DFT results

Within LDA, Ge1 S4 Se4 Si1 Sn2 (C2, #5) (remark: doubtful: it includes the strain energy of another functional's geometry) is found to have an energy of mixing from SnGeS2Se2 and SnSiS2Se2 in the C2 structure of 0.796 meV/atom.